DFT results

According to r2SCAN meta-GGA, a (001)-oriented surface of tetragonal RhNi4Cu4 [I4/mmm, no. 139] (5.3 Å thin film) has a magnetic moment of 0.4 μB/atom.
According to r²SCAN+SOC, a neutral Mo vacancy (site 2 of 2) in NbMo2Se2Te4 [P3m1] (36-atom cell) (remark: doubtful: the cells may differ in a second way, such as a distortion that only some of them made, so their differences needn't come from the stated change) has a mean density of states in a window of roughly ±0.4 eV centred on E_F of 0.489 states/eV per atom.
According to SevenNet-0 (machine-learned potential), monoclinic GdMnSb2O8 [P2, no. 3] has an average volume per atom of 13 Å³ per atom.
At the rev-vdW-DF2 level, a (100)-oriented surface of tetragonal CoNiCu [P4/nmm, no. 129] (6.2 Å thin film) shows a computed E_g of 0.0 eV.
At the MACE-MPA-0 (machine-learned potential) level, rhombohedral Ni2CuAl4 [R-3m, no. 166] shows an average volume per atom of 13 Å³ per atom.
According to HSE06 hybrid DFT, a (010)-oriented surface of orthorhombic Ba2HfOS3 [Immm, no. 71] (10.0 Å thin film) has a surface formation energy of 0.6 J m-2.
According to r2SCAN meta-GGA, the Ga_{Ir}^0 defect (site 3 of 3) in tetragonal Ca2Ir4ZnGa3 [P-4m2, no. 115] (vs. pure elements, 30 atoms/cell) (remark: doubtful: it includes the strain energy of another functional's geometry) has a formation energy of 0.7 eV.
According to HSE06 hybrid DFT, a (010)-oriented surface of monoclinic PdAu2Sn4 [C2/m, no. 12] (8.3 Å thin film) (remark: doubtful: it includes the strain energy of another functional's geometry) has a surface formation energy of 0.8 J m-2.